* chalcopyrite zinc tin antimonide: DFT-LDA V/N 30 A^3/atom
* Al₃MgBa (I4̄m2), +2% strain applied along the [100] axis: MS-PBEl V/N 26 A^3/atom
* AlIn₃As₂SbP (Cm): r²SCAN V/N 28 A^3/atom
* NbOCl2Br (C2/m), at 2 GPa: HSE06+D3(BJ) V/N 21 A^3/atom
* In₂AlZnSr₂ (P1): PET-OMat-S (machine-learned potential) V/N 28 A^3/atom
* HgCd₃S₃Se (Amm2): MACE-MPA-0 (machine-learned potential) V/N 27 A^3/atom
* LaYO₃ (lanthanum yttrium oxide) (P3̄m1), superlattice with 2/2 periodicity: PET-OMat-S (machine-learned potential) V/N 15 A^3/atom
* AgPF₄ (P4/mmm): PET-OMAD-S (machine-learned potential) V/N 12 A^3/atom
* LiK2BiF6 (R-3): HISS V/N 16 A^3/atom
* RuAg4 (R-3m): r²SCAN V/N 16 A^3/atom
* NbTaHf₂Ge₂ (Immm): DFT-LDA V/N 17 A^3/atom
* AlInPt₂Ag₄ (P6̄m2): GGA-PBEsol V/N 18 A^3/atom
* HfSi3O8 (C2/m): DFT-LDA V/N 9 A^3/atom
* PbSnSi (P3m1): HSE V/N 31 A^3/atom
* ZrNbSi2Sb2 (P4mm): PET-OMat-S (machine-learned potential) V/N 20 A^3/atom
* Y₂Se₃ (yttrium(III) selenide) (C2/m): DFT-LDA V/N 27 A^3/atom
* AlGa₂In₃N₆ (Pmm2): PET-OMat-S (machine-learned potential) V/N 14 A^3/atom
* Si3C (Pmn21): Tersoff (force field) V/N 14 A^3/atom
* SnGeO₄ (Pmmm), +3% strain applied along the [100] axis: rigid-ion Morse (force field) V/N 11 A^3/atom
* GeSiC (P3m1), at 3 GPa: r²SCAN V/N 14 A^3/atom
* Al3In2As5 (Imm2): HSE V/N 25 A^3/atom
* TlCu3O2 (P-3m1): HSE V/N 18 A^3/atom
* Nb₃Zr₄ (I4/mmm): r2SCAN+SOC V/N 21 A^3/atom
* Sn₂InAg (P4/mmm): DFT-LDA V/N 23 A^3/atom